formula & case & theory & remark & minimum energy thermochemically required for the reaction at 0 K [eV] \\
\hline
gas-phase dissociative ionization e⁻ + BH(OEt) → B(OEt)⁺ + H + 2 e⁻ & - & ωB97M-V//ωB97X-D3(BJ) & not checked against measurements & 11.07 \\
gas-phase dissociative electron attachment e⁻ + Si(NEtMe)(OMe)3 → Si(OMe)3⁻ + NEtMe & - & r²SCAN-D4//ωB97X-D3(BJ) & not checked against measurements & 2.75 \\
gas-phase EI fragmentation Ag(PF$_3$) + e⁻ → [PF$_3$]⁺ + Ag + 2e⁻ & - & ωB97M-V//ωB97X-D3(BJ) & not checked against measurements & 11.44 \\
the gas-phase ion-pair formation e⁻ + Hf(OMe)4(OH2) → Hf(OMe)3(OH2)⁺ + OCH3⁻ + e⁻ & - & r²SCAN-D4//ωB97X-D3(BJ) & not checked against measurements & 8.01 \\
gas-phase dissociative ionization e⁻ + Rh(hfac)(CO)2 → Rh(CO)2⁺ + hfac + 2 e⁻ & hfac: hexafluoroacetylacetonato & ωB97M-V//ωB97X-D3(BJ) & not checked against measurements; a ground state's spin is unsure & 12.05 \\
SiBr$_2$I⁺ + H + 2e⁻ channel in electron ionization of gaseous SiHBr$_2$I & - & ωB97M-V//ωB97X-D3(BJ) & not checked against measurements & 11.10 \\
the gas-phase dissociative ionization e⁻ + Ru(MeCp) → Ru + MeCp⁺ + 2 e⁻ & - & B2GP-PLYP-D3(BJ)//ωB97X-D3(BJ) & not checked against measurements; an atom's spin-orbit lowering may be too small; a ground state's spin is unsure & 11.29 \\
e + Si(CF$_3$)F → CF$_3$ + SiF+ + 2e (dissociative ionization, gas phase) & - & r²SCAN-D4//ωB97X-D3(BJ) & not checked against measurements & 10.33 \\
gas-phase dissociative ionization e⁻ + MgH(OMe) → Mg(OMe)⁺ + H + 2 e⁻ & - & CCSD(T)//ωB97X-D3(BJ) & not checked against measurements & 10.29 \\
the gas-phase ion-pair formation e⁻ + Ge(SiH3) → Ge⁺ + SiH3⁻ + e⁻ & - & ωB97M-V//ωB97X-D3(BJ) & not checked against measurements & 8.57 \\
SiF$_3$⁻ + NH$_3$⁺ ion-pair channel of gas-phase SiF$_3$(NH$_3$) under electron impact & - & B2GP-PLYP-D3(BJ)//ωB97X-D3(BJ) & not checked against measurements & 8.14 \\
reaction CuHF(g) + e⁻ → CuH⁺(g) + F⁻(g) + e⁻ & - & ωB97M-V//ωB97X-D3(BJ) & not checked against measurements & 9.39 \\
reaction CoBr(CO)$_2$(g) + e⁻ → Co(CO)$_2$⁺(g) + Br⁻(g) + e⁻ & - & r²SCAN-D4//ωB97X-D3(BJ) & not checked against measurements & 7.38 \\
gas-phase dissociative ionization e⁻ + Ru(dmbd)(CO)2 → Ru(dmbd)(CO) + CO⁺ + 2 e⁻ & dmbd: 2,3-dimethylbutadiene & B2GP-PLYP-D3(BJ)//ωB97X-D3(BJ) & not checked against measurements & 16.07 \\
reaction FeH(CO)$_3$(g) + e⁻ → FeH(CO)$_2$⁻(g) + CO(g) & - & r²SCAN-D4//ωB97X-D3(BJ) & not checked against measurements; the double hybrid and the other functionals disagree & 0.05 \\
the gas-phase dissociative ionization e⁻ + ZrCl4(NCMe) → ZrCl3(NCMe) + Cl⁺ + 2 e⁻ & NCMe: acetonitrile & ωB97M-V//ωB97X-D3(BJ) & not checked against measurements & 17.62 \\
the gas-phase dissociative ionization e⁻ + SiH(OEt)3 → SiH(OEt)2⁺ + OEt + 2 e⁻ & - & B2GP-PLYP-D3(BJ)//ωB97X-D3(BJ) & not checked against measurements; a structure keeps a stray imaginary mode & 11.28 \\
gas-phase dissociative electron attachment e⁻ + Si(OMe)3(OPh) → Si(OMe)2(OPh) + OCH3⁻ & - & B2GP-PLYP-D3(BJ)//ωB97X-D3(BJ) & not checked against measurements & 3.82 \\
reaction N$_2$O(g) + e⁻ → N$_2$⁺(g) + O⁻(g) + e⁻ & parent molecule: nitrous oxide & CCSD(T)//ωB97X-D3(BJ) & not checked against measurements & 15.73 \\
process MoH$_2$Cl$_4$(g) + e⁻ → MoHCl$_4$⁺(g, rearranged) + H(g) + 2e⁻ & - & B2GP-PLYP-D3(BJ)//ωB97X-D3(BJ) & not checked against measurements; the neutral has a lower form & 9.75 \\
the gas-phase dissociative electron attachment e⁻ + GeMe3(NMe2) → GeMe2(NMe2) + CH3⁻ & - & B2GP-PLYP-D3(BJ)//ωB97X-D3(BJ) & not checked against measurements & 3.29 \\
dissociative attachment process e + RuCl3(NH2) → Cl⁻ + RuCl2(NH2) in the gas phase & - & r²SCAN-D4//ωB97X-D3(BJ) & not checked against measurements & -0.67 \\
dissociative electron attachment to gas-phase C$_2$F$_3$Cl yielding Cl⁻ and C$_2$F$_3$ & parent molecule: chlorotrifluoroethylene & PBE0-D3(BJ)//ωB97X-D3(BJ) & not checked against measurements & 0.62 \\
gas-phase ion-pair formation e⁻ + AsH2(NHMe) → AsH2⁻ + NHMe⁺ (rearranged) + e⁻ & - & CCSD(T)//ωB97X-D3(BJ) & not checked against measurements & 7.25 \\
dissociative electron attachment to gas-phase SnF$_2$Cl$_2$ yielding SnFCl$_2$⁻ + F & - & B2GP-PLYP-D3(BJ)//ωB97X-D3(BJ) & not checked against measurements & 0.40 \\
gas-phase dissociative electron attachment e⁻ + MnCp(NH2) → Mn(NH2)⁻ + Cp & - & r²SCAN-D4//ωB97X-D3(BJ) & not checked against measurements & 2.57 \\
dissociative electron attachment to gas-phase GaHCl yielding GaCl⁻ + H & - & r²SCAN-D4//ωB97X-D3(BJ) & not checked against measurements & 0.80 \\
dissociative attachment process e + MoBr(CO)3 → Br⁻ + Mo(CO)3 in the gas phase & - & r²SCAN-D4//ωB97X-D3(BJ) & not checked against measurements & -0.21 \\
negative-ion formation pathway Ga(SH) + e⁻ → SH⁻ + Ga in the gas phase & - & CCSD(T)//ωB97X-D3(BJ) & not checked against measurements & 1.29 \\
negative-ion formation pathway Os(OH) + e⁻ → OH⁻ + Os in the gas phase & - & r²SCAN-D4//ωB97X-D3(BJ) & not checked against measurements; includes a large, rough spin-orbit shift & 2.39 \\
the gas-phase dissociative ionization e⁻ + SiH(NMe2) → SiH + NMe2⁺ + 2 e⁻ & - & B2GP-PLYP-D3(BJ)//ωB97X-D3(BJ) & not checked against measurements; a ground state's spin is unsure; the ion is taken intact, though it has a lower isomer & 12.88 \\
gas-phase dissociative ionization e⁻ + SiMe3(CF3) → SiMe2(CF3)⁺ + CH3 + 2 e⁻ & - & r²SCAN-D4//ωB97X-D3(BJ) & not checked against measurements & 11.02 \\